* cubic PtF2 [No. 205]: r2SCAN meta-GGA DOS near EF (about ±0.4 eV) 0.660 states/eV per atom
* tetragonal RuTiTaO6 [No. 102], -1% (001) biaxial strain: BEEF-vdW DOS near EF (about ±0.4 eV) 0.329 states/eV per atom, degree of spin polarisation around EF -71.05 %, maximum local spin moment 0.779 μ_B